B2GP-PLYP-D3(BJ)//ωB97X-D3(BJ) predicts that the electron-attachment-induced dissociation of vapor-phase CF$_3$CF=CH$_2$ into CF$_3$CCH$_2$⁻ and neutral F (parent molecule: 2,3,3,3-tetrafluoropropene) (remark: not checked against measurements) has a 0 K thermochemical threshold energy of 3.34 eV.